DFT results

Compound, Space group, Theory, Mean electronic relative permittivity, Long-wavelength refractive index (mean over directions), Birefringence (extraordinary less ordinary index)
Zn₂AlIn₃O₈, #166, DFT (r2SCAN), 3.969, 1.992, -0.017